Calculated properties

compound, space group, case, method, remark, result
Sc4ZrN5, Immm, Li_i, r²SCAN, -, binding energy for single-Li insertion -3.09 eV; voltage for inserting one lithium atom -3.09 V; V(host + one Li atom) − V(host) 6.6 Å³; Δμ_tot of the cell upon incorporation of a single Li atom 0.00 μ_B
ScPdPt6, P4/mmm, Li_i, r²SCAN, -, binding energy for single-Li insertion -1.51 eV; voltage for inserting one lithium atom -1.51 V; V(host + one Li atom) − V(host) 11.9 Å³; Δμ_tot of the cell upon incorporation of a single Li atom 0.00 μ_B
Ga2MoO6, P42/mnm, interstitial Li, r²SCAN, may include the filling of a band, binding energy for single-Li insertion 2.37 eV; voltage for inserting one lithium atom 2.37 V
Mg3MoO6, R3, Li_i, r²SCAN, -, binding energy for single-Li insertion 1.04 eV; voltage for inserting one lithium atom 1.04 V; V(host + one Li atom) − V(host) 4.6 Å³; Δμ_tot of the cell upon incorporation of a single Li atom 1 μ_B
Bi2Mg4O9, P-3c1, interstitial Li, r²SCAN, may include the filling of a band, binding energy for single-Li insertion 2.02 eV; voltage for inserting one lithium atom 2.02 V
Ba2Pd3In5, Ibam, Li_i, r²SCAN, -, binding energy for single-Li insertion -0.25 eV; voltage for inserting one lithium atom -0.25 V; V(host + one Li atom) − V(host) 10.7 Å³; Δμ_tot of the cell upon incorporation of a single Li atom 0.00 μ_B
Ti2SiC MAX phase, -, Li_i, r²SCAN, -, binding energy for single-Li insertion -1.21 eV; voltage for inserting one lithium atom -1.21 V; V(host + one Li atom) − V(host) 10.3 Å³; Δμ_tot of the cell upon incorporation of a single Li atom 0.00 μ_B
Zr3N4, Pnma, interstitial Li, r²SCAN, may include the filling of a band, binding energy for single-Li insertion -0.50 eV; voltage for inserting one lithium atom -0.50 V